[vdW-DF-cx] Hg2OS (I-42d, #122): mean atomic volume = 21 Å3/atom
[PBEsol+SOC] HgLaPd3Rh (R3m, #160) (remark: doubtful: it includes the strain energy of another functional's geometry): ΔE_f = -0.5 eV atom⁻¹
[r²SCAN] CGaTi6 (R-3, #148), (11-20) face, 7.7 Å thin film: workfunction = 3.6 eV
[r²SCAN] Th2Pb2IBr11 (P1) (remark: doubtful): direction-averaged hole mass m_h (harmonic mean) = 0.805 m0
[MACE-MPA-0 (machine-learned potential)] Ni2CuAl5 (R3m): B_0 = 104 GPa
[GGA-PBEsol] Pt2NiAgAl6 (P3m1): DOS within ~0.2 eV of E_F = 0.199 states/eV per atom, modulus of rigidity (Hill average) = 75.84 GPa, Young's modulus (Voigt–Reuss–Hill average) = 192.9 GPa, C11 = 233.1 GPa, C12 = 92.25 GPa, C13 = 87.89 GPa
[PBEsol+DMFT] Sr3Ta2TiO9 (P-3m1): maximum dynamically screened moment of a d shell in the paramagnetic state = 0.274 Bohr magnetons, maximum equal-time d-shell moment = 1.346 Bohr magnetons
[r²SCAN] ordered In0.8Ga0.2P (I-4, #82): electron band mass = 0.08 m0
[r2SCAN+D3(BJ)] Pt4Se10Sn (P-3m1, #164), sulfur at the selenium position (site 5 of 5), dopant: S, 10%: DOS within ~0.4 eV of E_F = 0.154 states/eV per atom
[BLYP] Ba4Ga (I4/m): DOS within ~0.4 eV of E_F = 0.929 states/eV per atom
[SCAN] AlCoMn2 (F-43m, #216), copper at the cobalt position, dopant: Cu, 25%: net spin magnetization integrated over the cell = 34 Bohr magnetons, maximum atom-resolved spin moment = 3.801 Bohr magnetons
[GGA-PBEsol] Ni2Cu4Al (R3m), (11-20) surface, 3.8 Å film: workfunction = 4.6 eV
[LAK] AuSnAs (C2), (100) surface, 6.7 Å film (remark: doubtful: it includes the strain energy of another functional's geometry): surface energy γ = 0.5 J/m^2
[PET-OMAD-S (machine-learned potential)] NZr2 (P-3m1, #164): C44 = 55.90 GPa, Hill-averaged Poisson ratio = 0.279, longitudinal acoustic velocity (polycrystalline average) = 5.934 km s⁻¹, speed of sound (shear waves, polycrystal) = 3.286 km s⁻¹, Debye temperature from elastic constants = 433.1 K
[SOGGA] Co2Fe (C2/m, #12), (001) face, 7.9 Å thin film: total magnetic moment per atom = 2.1 Bohr magnetons per atom
[GGA-PBEsol] BeS2Zn (Cm, #8): frequency of the lowest Γ-point optical mode (negative values denote imaginary frequencies) = 80.56 cm^-1
[MACE-MPA-0 (machine-learned potential)] AlMgNY2 (P4/mmm, #123), carbon at the nitrogen position, site fraction 1/8: substitution energy E_sub = 2.7 eV
[LDA] Co2CrGa Heusler alloy, molybdenum at the chromium position, site fraction 1/8 (remark: doubtful: it includes the strain energy of another functional's geometry): substitution energy E_sub = 0.0 eV
[mBEEF] CoNi2Si4V2 (P3m1, #156), neutral missing nickel atom (next to 7 Si and 1 V), relative to the pure elements, supercell of 36 atoms (remark: doubtful: it includes the strain energy of another functional's geometry): defect formation energy = 2.9 eV
[r²SCAN] AlFe2Mn (F-43m, #216), neutral missing iron atom (next to 4 Fe and 4 Mn), 32-atom supercell: DOS within ~0.4 eV of E_F = 0.801 states/eV per atom, spin polarization around the Fermi energy = -7.20 %, maximum atom-resolved spin moment = 3.396 Bohr magnetons
[GGA-PBEsol] La3MoO6 (R-3, #148), neutral copper at an interstitial site, relative to the pure elements, supercell of 40 atoms (remark: not the ground state; doubtful: two programs disagree under PBEsol): defect formation energy = 2.4 eV
[r2SCAN+D3(BJ)] Ag2Pd5Sc (I4/mmm, #139), (100) face, 4.0 Å thin film: workfunction = 4.5 eV
[SevenNet-l3i5 (machine-learned potential)] CaAgO2 (C2/m): Debye temperature from elastic constants = 369.1 K
[r²SCAN] PtRhTiZn (I-4m2, #119), (100) face, 8.0 Å thin film: workfunction = 4.6 eV